Simulation summary

Q: What does HSE06 give for the (11-20) face of IrCo (P-6m2) (film 6.6 angstroms in thickness) (remark: doubtful: it includes the strain energy of another functional's geometry)?
A: The γ_surf is 2.00 J m-2.

Q: What does PBEsol give for the (11-20) face of ScAuGa (P63/mmc) (film 6.6 angstroms in thickness)?
A: The γ_surf is 1.64 J m-2.

Task: estimate the MACE-MPA-0 (machine-learned potential) result for the (100) face of HoCuS2 (Pnma) (film 6.7 angstroms in thickness) (remark: not the ground state).
Answer: γ_surf 0.50 J m-2

Q: What does r2SCAN+D3(BJ) give for the (11-20) surface of Sc2SnN (R-3m) (9.8 Å film)?
A: The γ_surf is 1.76 J m-2.

Q: What does LDA give for the (100) face of ordered AlP0.25As0.5Sb0.25 (I-42m) (film 11.5 angstroms in thickness) (remark: doubtful: it includes the strain energy of another functional's geometry)?
A: The γ_surf is 1.17 J m-2.

Q: What does r²SCAN give for the (001) surface of ZrCuSi (Pnma) (14.4 Å film)?
A: The γ_surf is 2.39 J m-2.

Q: What does HSE06 give for the (001) face of ScZr4N4 (I4/m) (film 6.8 angstroms in thickness) (remark: doubtful: it includes the strain energy of another functional's geometry)?
A: The γ_surf is 1.50 J m-2.

Task: estimate the HSE06 result for the (100) face of ordered Ta0.5Nb2.5W (I4/mmm) (film 9.1 angstroms in thickness) (remark: doubtful: it includes the strain energy of another functional's geometry).
Answer: γ_surf 2.58 J m-2

Q: What does PBEsol give for the (11-20) surface of KYO2 (P63/mmc) (8.6 Å film)?
A: The γ_surf is 1.11 J m-2.

Q: What does TM give for the (10-10) face of SrMgAu2Ga2 (P-3m1) (film 15.4 angstroms in thickness) (remark: doubtful: it includes the strain energy of another functional's geometry)?
A: The γ_surf is 1.31 J m-2.

Q: What does PBEsol give for the (101) face of Hf4NiAl (P4/mcc) (film 8.1 angstroms in thickness)?
A: The γ_surf is 1.98 J m-2.

Q: What does PBEsol give for the (10-10) face of Pd6Cu2Ge (P-62m) (film 18.8 angstroms in thickness)?
A: The γ_surf is 1.64 J m-2.

Task: estimate the MACE-MPA-0 (machine-learned potential) result for the (110) surface of HfPd2Au (P4/mmm) (12.1 Å film).
Answer: γ_surf 1.09 J m-2

Q: What does HSE06 give for the (111) face of Ba2Sr6Au (Fm-3m) (film 21.1 angstroms in thickness) (remark: doubtful: it includes the strain energy of another functional's geometry)?
A: The γ_surf is 0.31 J m-2.

Q: What does SevenNet-l3i5 (machine-learned potential) give for the (10-10) face of Ca2Pd4InSn (P-3m1) (film 3.9 angstroms in thickness)?
A: The γ_surf is 1.02 J m-2.

Q: What does MACE-MPA-0 (machine-learned potential) give for the (100) surface of WPt2Ni (I4/mmm) (5.7 Å film)?
A: The γ_surf is 2.31 J m-2.

Q: What does r²SCAN give for the (001) face of Ag2Cu7 (Immm) (film 12.5 angstroms in thickness)?
A: The γ_surf is 1.05 J m-2.

Q: What does PBEsol give for the (11-20) face of Hf2Ta2C3 (R3m) (film 8.0 angstroms in thickness)?
A: The γ_surf is 3.42 J m-2.

Q: What does r²SCAN give for the (010) face of Hf2NiP (P21/m) (film 5.3 angstroms in thickness) (remark: doubtful: it includes the strain energy of another functional's geometry)?
A: The γ_surf is 2.36 J m-2.

Q: What does r2SCAN+rVV10 give for the (100) face of ZrNi2Si2 (P4/nmm) (film 7.6 angstroms in thickness) (remark: doubtful: it includes the strain energy of another functional's geometry)?
A: The γ_surf is 2.30 J m-2.

Q: What does HSE06 give for the (11-20) face of NiGeO3 (R-3) (film 9.9 angstroms in thickness)?
A: The γ_surf is 1.50 J m-2.

Task: estimate the HSE06 result for the (110) face of Fe2Pd3Au (P4/mmm) (film 7.7 angstroms in thickness) (remark: doubtful: it includes the strain energy of another functional's geometry).
Answer: γ_surf 1.38 J m-2

Q: What does r2SCAN+rVV10 give for the (001) face of orthorhombic calcium zirconate (Pnma) (film 11.1 angstroms in thickness)?
A: The γ_surf is 1.50 J m-2.

Task: estimate the SCAN result for the (10-10) surface of Ca3N2 (R-3c) (7.1 Å film) (remark: doubtful: it includes the strain energy of another functional's geometry).
Answer: γ_surf 0.95 J m-2